formula	system	theory	remark	vibrational frequency of F in the fixed host (lowest of three modes) [cm⁻¹]	vibrational frequency of F in the fixed host (middle of three modes) [cm⁻¹]	vibrational frequency of F in the fixed host (highest of three modes) [cm⁻¹]
added fluorine atom in amorphous W64B20N16	in one cell, at the highest saddle of the easiest endless path, with nearby atoms B 1.95, W 2.01, W 2.10 Å away	r2SCAN	a learned potential made the glass; no mode is imaginary here, as the unstable one also moves the host	225	294	570
atomic F on the Co/Si-terminated CoSi2(110) surface	1.2 F atoms/nm², most stable site	rev-vdW-DF2	-	100	120	561